Calculated properties

We ran DFT-r2SCAN on a sheet of AlCl3 (-1% biaxial strain in its plane) and found that its energy relative to the unstrained structure is 1.850 meV atom⁻¹ and its avg. in-plane σ_2D (tension > 0) is -0.626 N/m.
When TiVO3 (R3c) (on the lattice of TiAlO3) is calculated with DFT (LDA), the DOS within ~0.2 eV of E_F is 0.495 states/eV per atom, the near-E_F spin polarization is 58.05 % and the maximum local spin moment is 0.771 μ_B.
We ran LAK on WTiN2 (P4/mmm) (remark: doubtful) and found that its ⟨v_F⟩ is 6.458 10⁵ m/s.
We ran r²SCAN+D3(BJ)-ATM on B4 zinc oxide ([1-100] axis strained uniaxially by +0.8%) and found that its calculated bandgap energy is 1.24 eV. As measured, unstrained ZnO (wurtzite, P63mc) has a band gap of 3.37 eV (bulk).
We ran DFT (LDA) on ordered In0.25Sc0.5Al0.25N (P-4m2) and found that its calculated min. direct gap is 1.884 eV.
We ran DFT-PBEsol on InCo2CuO4 (C2/m) (+2% biaxial strain parallel to (001)) and found that its DOS within ~0.2 eV of E_F is 0.489 states/eV per atom, its energy relative to the unstrained structure is 6.722 meV atom⁻¹ and its direction-averaged in-plane stress σ_ip (positive for tension) is 5.012 GPa.
We ran DFT-r2SCAN on an isolated sheet of PtSn2SSe5 (under an in-plane biaxial strain of +4.5%) (remark: doubtful) and found that its E_vac − E_VBM is 6.36 eV.
We ran rSCAN on ordered Ta0.5Nb0.5Co2 (F-43m) (in the ferromagnetic phase) (remark: doubtful) and found that its maximum local spin moment is 1.392 μ_B.
We ran DFT-PBE on ScY2BN4 (Pmm2) (remark: doubtful: the gap is so narrow that the bands may be inverted) and found that its electron effective mass m* is 0.52 m_0.
We ran DFT-PBEsol on HgB2TiO6 (R-3) (-0.75% biaxial strain parallel to (0001)) and found that its volume is 10.4 A^3/atom.
We ran MACE-MPA-0 (machine-learned potential) on AlInMgO4 (R3m) ([1-100] axis strained uniaxially by +2%) and found that its energy relative to the unstrained structure is 2.292 meV atom⁻¹ and its uniaxial tensile stress (negative in compression) is 3.196 GPa.
When ordered PbZr0.5Ti0.5O3 (P4/mmm) is calculated with DFT (LDA), the orientationally averaged effective hole mass (harmonic average) is 0.425 m_0.